Calculated properties

| Crystal | Space group | System | Functional | Remark | Result |
|---|---|---|---|---|---|
| bare Au(111) | - | ordered monolayer of the thiol C11H24OS (R-SH → RS* + ½ H2, R = 11-hydroxyundecyl) | optB88-vdW on rev-vdW-DF2 geometries | not checked against measurements; without the metal adatoms that real thiolates bind; without the herringbone reconstruction; a small difference, which magnifies errors | reaction energy ΔEr per molecule inserted into the monolayer (from 3.92 to 4.58 molecules/nm², negative if downhill) -2.3 eV; reaction energy ΔEr per molecule inserted into the monolayer (from 4.58 to 5.49 molecules/nm², negative if downhill) -1.3 eV |
| alpha-GaN | - | pair made of Ca at the Ga position and P at the N position, net spin moment: 1 μB for charge 0, 0 μB for charge -1 | HSE06 + one-dimensional multiphonon theory | the pair isn't bound at some charges; from an extrapolated curve; other routes probably dominate; such values missed their lab check badly, and real capture can be far faster | direct multiphonon-emission cross section for valence-band hole capture at 300 K, q = -1 1.5e-17 cm²; direct multiphonon-emission cross section for valence-band hole capture at 150 K, q = -1 1.3e-17 cm²; direct multiphonon-emission cross section for valence-band hole capture at 450 K, q = -1 2.1e-17 cm²; direct multiphonon rate coefficient for hole capture at T = 300 K into the defect with initial charge q = -1 1.5e-10 cm³/s; thermal activation energy of σp near 300 K, hole capture by the defect in charge state -1 0.02 eV |
| bare Ta(110) surface | - | C atom (in C10H8Mg; bonded to 2 C and Mg, and to 3 Ta of the surface; one of 2 alike) of reacted MgCp2 (split into C10H8Mg (on Ta) and 2 × H (on Ta)), 0.81 nm⁻² coverage | PBEsol ΔSCF on r2SCAN+rVV10 geometries | not checked against measurements; other products may be lower | core-level C 1s binding-energy shift (relative to C bonded to H, 2 C and Mg in gaseous MgCp2, after adding the adsorbate-free surface's work function) -1.29 eV |
| amorphous Ga-Zn oxide (Ga:Zn = 2:1) | - | O atom (bonded to 2 Ga and 1 Zn; 3.97 Å from the defect) at an O vacancy (charge +2; the missing O was bonded to 2 Ga and 2 Zn; nearest metals Ga at 2.1 Å, Ga at 2.3 Å, Zn at 2.4 Å, Zn at 2.7 Å and Ga at 3.6 Å) | DFT-r2SCAN | not checked against measurements; a learned potential made the glass; without the cell's charged background, about 0.2 eV higher per unit of positive charge; with the core hole its sign may differ | O 1s binding energy shift in the initial-state approximation, relative to the O mean in the pristine film -0.18 eV; change in the atom's initial-state O 1s binding energy on introducing the defect 0.86 eV |
| VN (vanadium nitride) | P-6m2 | chlorine trapped by the vanadium vacancy, 6 N and 3 V around the chlorine atom | r2SCAN+rVV10 on rescaled r2SCAN geometries | not checked against measurements; the lowest interstitial has a host atom off its site, which may take a high barrier to reach; in the undisturbed crystal it would dissolve less, bind to vacancies much more strongly and perhaps move faster; the small cell strains the interstitial, raising its energy | Eb of interstitial Cl to the vacancy (no ZPE, Eb > 0 for attraction) 3.81 eV; vacancy trap binding energy for the chlorine interstitial (attraction positive, r2SCAN ZPVE included) 3.85 eV |
| one niobium atom incorporated on the nickel sublattice of NiAl at 4.3 Å below the aluminum-terminated (100) face | - | - | rev-vdW-DF2 | this method missed its lab check on pure metals; the clean slab may be magnetic | Nb_Ni defect formation energy (μ_Nb from solid Nb, μ_Ni from ferromagnetic bulk Ni) 2.54 eV |
| surface reaction CH3O_ads → CH3_ads + O_ads on tetragonal MoSi2(110) terminated by both Mo and Si atoms | - | - | harmonic transition-state theory on r2SCAN+rVV10//rev-vdW-DF2 | the same calculation in rev-vdW-DF2 missed its lab check on barriers | log10 k_fwd (s⁻¹) at 200 °C -0.4; log10 k_fwd (s⁻¹) at 300 °C 1.8; log10 k_fwd (s⁻¹) at 400 °C 3.4; log10 of the reverse reaction rate per site in s⁻¹ at unit coverages and 300 °C -5.5 |
| the reaction SiCl* → Cl* + Si* on Ni-terminated δ-Ni2Si(100) (axes b < a < c) precovered with 15.3 Si per nm² | - | 1.05 nm² cell | harmonic transition-state theory on optB88-vdW//rev-vdW-DF2 | the same calculation in rev-vdW-DF2 missed its lab check on clean surfaces' barriers; the surface itself rearranges; the barrier may be too high, as the path starts above the reactants' lowest state | log10 k_fwd (s⁻¹) at 200 °C 3.4; log10 k_fwd (s⁻¹) at 300 °C 5.1; log10 k_fwd (s⁻¹) at 400 °C 6.3 |
| amorphous In-Ga oxide (In:Ga = 2:1) | - | O atom (bonded to 4 In; 3.08 Å from the defect) at interstitial H (charge +1; as a hydroxyl; nearest metals In at 2.3 Å, In at 2.5 Å, In at 2.8 Å, In at 2.8 Å and In at 2.8 Å) | LAK on r2SCAN geometries | such values missed their lab check; a learned potential made the glass | ¹⁷O quadrupole coupling C_Q (eQV_zz/h) 1.09 MHz |
| B-O bond cleavage in BF2-OSi(OH)3 (a borosilicate glass cluster model) by HF with H3O⁺ in aqueous solution | - | associative mechanism, 3 additional explicit waters, preformed etchant complex at 1 mol/L | PBE0-D3(BJ)/SMD//B3LYP-D4 | this method missed its lab check; rough, as its top isn't a saddle | log10 of the per-bond transition state theory rate in s⁻¹ at 25 °C with 1 M preformed etchant complex 1.2 |
| MoO2Br2 on CH3-covered, Si-terminated Mo3Si(110) (CH3 coverage 7.4 nm⁻²) | - | simulation cell of 1.35 nm² in the surface plane | rev-vdW-DF2 | this method missed its lab check on clean surfaces; the surface itself rearranges; the layer rearranges into a higher form than its reference, and a lower one may exist; it may split as it lands; the layer has a lower arrangement that the search missed | ΔΔE_ads vs. clean surface (positive = weaker binding) 2.96 eV |
| 4H-SiC | P63mc | interstitial Ru, 4H polytype, charge +1, spin 1/2, about Cs symmetry, nucleus: Si with 4 C at 1.88 Å, 3.76 Å from the atom with the most spin | r2SCAN on HSE06 geometries | - | site spin magnetisation (Voronoi-cell integration) 0.023 electrons |
| beta-Si3N4 | P63/m | pair made of interstitial H and interstitial H, total magnetization (μB): 1 for q = -1, 0 for q = -2, metastable minimum for q = -1 | HISS + one-dimensional multiphonon theory with HSE06 coupling | one charge is never the lowest (negative U); the pair isn't bound at some charges; such values missed their lab check badly, and real capture can be far faster | direct multiphonon electron capture cross-section at 300 K, charge state -1 7.4e-21 cm² |
| InAs (indium arsenide) | F-43m | uniaxial tension along [100] superimposed on a constant hydrostatic tensile stress of 2 GPa, other stress components relaxed, stress and strain relative to the hydrostatic state | DFT-r2SCAN | - | In-As bond length (most elongated bond of this type) under a tensile strain of 0% 2.679 Å; In-As bond length (most elongated bond of this type) under a tensile strain of 1% 2.683 Å; In-As bond length (most elongated bond of this type) under a tensile strain of 2.5% 2.688 Å; In-As bond length (most elongated bond of this type) under a tensile strain of 5% 2.699 Å; In-As bond length (most elongated bond of this type) under a tensile strain of 7.5% 2.711 Å; In-As bond length (most elongated bond of this type) under a tensile strain of 10% 2.725 Å |
| Al2O3/Al0.25Ga0.75N(0001) interface | - | O vacancy (charge +2; 2.7 Å into the amorphous Al2O3 from the interface at the Ga face (0001) of Al0.25Ga0.75N; nearest its centre are O at 1.5 Å, Al at 1.7 Å and Al at 1.9 Å) in a stack | PBEsol on HSE06 geometries | atoms' shifts narrowly missed their lab check; one small model of the interface; the glass has partly ordered | defect-induced O 1s BE shift in the initial-state approximation (one atom, 3.1 Å from the defect center) 0.39 eV; defect-induced O 1s BE shift in the initial-state approximation (one atom, 3.2 Å from the defect center) 0.48 eV; defect-induced Al 2p BE shift in the initial-state approximation (one atom, 3.2 Å from the defect center) 1.55 eV; defect-induced Al 2p BE shift in the initial-state approximation (one atom, 3.3 Å from the defect center) 1.11 eV; defect-induced O 1s BE shift in the initial-state approximation (one atom, 3.5 Å from the defect center) 0.85 eV |
| the aqueous cleavage of the Si-N bond of SiF3-NHSi(NH2)3 (a cluster model of silicon nitride) by H3PO4 | - | 3 further explicit waters, etchant at 1 mol/L, a second alternative to the lowest path found, associative path | ωB97M-V/SMD//B3LYP-D4 | this method missed its lab check; ωB97M-V's Si-N barriers are far below those from measured etch rates | Gibbs energy of activation at 25 °C taken as the largest increase from the reactants or any preceding minimum 40.5 kJ mol⁻¹ |
| ZrN | Fm-3m | dissolved Be, rich limits set by the pure elements or spontaneous vacancies, ignoring other compounds | RPBE on r2SCAN geometries | the same calculation in r2SCAN missed its lab check | activation energy for Zr-vacancy-mediated diffusion at equilibrium under Zr-rich conditions, referenced to the most stable site 5.43 eV; Q (V_N mechanism, equilibrium, Zr-rich, from the most stable site) 3.03 eV; Q (V_Zr mechanism, equilibrium, N-rich, from the most stable site) 2.61 eV; activation energy for N-vacancy-mediated diffusion at equilibrium under N-rich conditions, referenced to the most stable site 8.10 eV |
| the gas-phase dissociative electron attachment e⁻ + SnCl2(NHMe2) → SnCl2⁻ + HNMe2 | - | - | CCSD(T)//ωB97X-D3(BJ) | not checked against measurements | 0 K thermochemical threshold energy -0.38 eV |
| polar orthorhombic (Pca21) Hf0.5Zr0.5O2 with Mg on 3.12% of the cation sites and Ta on 6.25% of the cation sites | - | stress-free, one quasi-random Zr15Hf14Ta2MgO64 cell, single domain, axis 1 the long one and 3 along the polarization as counted from fluorite | r2SCAN+rVV10 | not checked against measurements | d33 piezoelectric coefficient -2.3 pm/V; d31 piezoelectric coefficient -3.1 pm/V; d32 piezoelectric coefficient -2.3 pm/V; d15 piezoelectric coefficient -2.9 pm/V; d24 piezoelectric coefficient 7.7 pm/V; piezoelectric strain coefficient d33,f of a laterally clamped film, along c -3.97 pm/V |
| bare α-Al2O3(0001) | - | band of the symmetric C-H stretch of CH3 bonded to Si (2 modes per cell) at the reacting site after the step SiMe3Cl → SiMe3* + Cl*, 1.4 nm² cell | r2SCAN+rVV10 | not checked against measurements; other bonds also changed, which the equation doesn't show; the product may have lower forms | surface-normal component of the infrared intensity per cell 4.5 km/mol |
| added carbon atom in amorphous Ru37Ta37N26 | - | avg. over cells, w/o tunneling | PBEsol + harmonic transition-state theory on rescaled r2SCAN geometries and vibrations | not checked against measurements; an unconverged hop may be higher; a cell of the glass isn't fully settled; the settled glass's own saddles weren't calculated, which makes the barrier unsure; for H in metallic glasses such barriers are mostly above the measured ones; a learned potential made the glass; may be off by several orders of magnitude | common logarithm of the diffusion coefficient D (m² s⁻¹) at 25 °C -41.2; common logarithm of the diffusion coefficient D (m² s⁻¹) at 100 °C -34.2; common logarithm of the diffusion coefficient D (m² s⁻¹) at 400 °C -21.8 |
| the gas-phase dissociative ionization e⁻ + MoCl4(OMe) → MoCl4⁺ + OCH3 + 2 e⁻ | - | - | CCSD(T)//ωB97X-D3(BJ) | not checked against measurements; some of this molecule's thresholds have a large triples correction | 0 K thermochemical threshold energy 11.21 eV |
| silylation channel of the gas-phase MoO2I2 + Si2Cl6 reaction leading to MoO2(SiCl3)I + SiCl3I | - | - | r2SCAN-D4//ωB97X-D3(BJ) | not checked against measurements; a lower saddle may exist | enthalpy barrier at 298 K with respect to the free reactants on the singlet potential energy surface 235.5 kJ mol⁻¹ |
| Hf-for-N substitution in a suspended h-BN monolayer | - | - | DFT-HSE06 | the same atoms are lower as another defect; such sites, shapes and spins missed their lab check | M_tot (spin only, q = 0) 1 Bohr magnetons; separation between the Hf atom and its closest neighbour, B, for q = 0 2.27 Å; atomic charge of Hf by Bader partitioning, total charge 0 0.98 e; M_tot (spin only, q = -1) 0.0 Bohr magnetons; separation between the Hf atom and its closest neighbour, B, for q = -1 2.27 Å; atomic charge of Hf by Bader partitioning, total charge -1 0.74 e |
| wurtzite Al0.67Sc0.33N(0001) film sandwiched between two Mo(110) electrodes under short-circuit boundary conditions | - | 8 cation planes thick, ordered alloy with zigzag chains of the rarer cation, bcc Mo strained to fit the film, abrupt single-domain model, with 1/3 H added for each outermost cation at its top interface, polarized toward the top interface | LDA on r2SCAN+rVV10 geometries | the same calculation in HSE06 missed its lab check | conduction-band offset from the electrode Fermi level (P away from the interface) 0.82 eV; electron Schottky barrier height with polarization pointing toward the interface 1.09 eV; hole injection barrier at the electrode from which the polarization points away 2.00 eV; depth of the valence-band maximum below the electrode Fermi level (P toward the interface) 1.73 eV |
| SiH3Cl adsorbed on bare monoclinic ZrO2(-111) | - | coverage 0.75 per nm², intact | r2SCAN+rVV10 | at best metastable, as a reacted form is lower in r2SCAN+rVV10 | adsorbate charge state from Bader charge analysis (net charge, electron gain negative) 0.10 e; VL shift upon adsorption 0.36 eV |
| HfO2 | Pca21 | La on Hf's site next to a vacancy of O, in its lowest form at each charge | DFT-r2SCAN | not checked against measurements | relaxation volume at charge +1, Fermi level at the top of the valence band 8.4 Å^3; Ω_rel for q = +1 with EF at the conduction-band minimum 10.1 Å^3; strain derivative of the defect formation energy, dE_f/dε, for biaxial tension in the (001) plane, q = +1, EF at the VBM -119 meV/%; formation energy strain slope, uniaxial tension ∥ [100], q = +1, EF − E_VBM = 0 -77 meV/% |
| boron interstitial close to the SiO2/Si3N4 interface | - | 1.1 Å into the amorphous Si3N4 from interface 2, bonded to 1 N + 2 O at charge +3, bonded to 1 N + 1 O + 1 Si at charge -1 | DFT-HSE06 | one site in one model; includes a wider rearrangement of the stack; not converged with the cell's size; this method missed its lab check | ε(+1/-1) − E_VBM, a-Si3N4 1.96 eV; (+1/-1) charge transition level below the CBM of amorphous Si3N4 2.49 eV; ε(+1/-1) − E_VBM, a-SiO2 4.29 eV; (+1/-1) charge transition level below the CBM of amorphous SiO2 3.18 eV |
| 2H-AlN | - | pair made of Ga at the Al position and a N vacancy, net spin moment: 1 μB for charge +2, 0 μB for charge +1 | HSE06 + one-dimensional multiphonon theory | other routes probably dominate; such values missed their lab check badly, and real capture can be far faster | direct multiphonon-emission cross section for valence-band hole capture at 300 K, q = +1 2.8e-20 cm²; direct multiphonon-emission cross section for valence-band hole capture at 150 K, q = +1 3.9e-21 cm²; direct multiphonon-emission cross section for valence-band hole capture at 450 K, q = +1 6.4e-20 cm²; direct multiphonon rate coefficient for hole capture at T = 300 K into the defect with initial charge q = +1 2.6e-13 cm³/s; thermal activation energy of σp near 300 K, hole capture by the defect in charge state +1 0.06 eV |
| thermal ALD of Ir on Ir(100) using Ir(C2H4)2(acac) and N2H4 | - | doses: 10 Pa for 2 s then 100 Pa for 10 s, with 5 s purges, acac: acetylacetonate | a mean-field microkinetic model on optB88-vdW//rev-vdW-DF2 (worse than guessing on published processes) | this model missed its lab check; the precursor already loosens a ligand as it lands; the model has no sink for the precursor's carbon, so any that stays limits growth; saturation is unsure, as dense layers rebuild the surface; self-limited growth, with solid C favoured | net Ir deposition per ALD cycle at 300 °C 0.18 atoms/nm² |
| H_i in a-In-Ga-Zn-O (In:Ga:Zn = 2:1:3) | - | 162-atom cell, configuration 3 | HISS + transition-state theory with r2SCAN prefactors | a learned potential made the glass; the activation energy is too high, to judge by measurements | defect diffusivity at 100 °C in charge state +1, as log10(D in cm²/s) -19.0; defect diffusivity at 200 °C in charge state +1, as log10(D in cm²/s) -15.2; defect diffusivity at 300 °C in charge state +1, as log10(D in cm²/s) -12.7; defect diffusivity at 400 °C in charge state +1, as log10(D in cm²/s) -10.9 |
| HNMe2 adsorbed on TiN(111), with a full layer of F in the places of the next N | - | not dissociated, surface concentration 1.08E14 cm-2 | r2SCAN+rVV10 | an idealized termination | substrate deformation energy E_def,sub 0.08 eV; E_def(adsorbate) 0.00 eV; interaction energy of the deformed adsorbate and surface -0.44 eV; nonlocal dispersion component of E_ads -0.26 eV |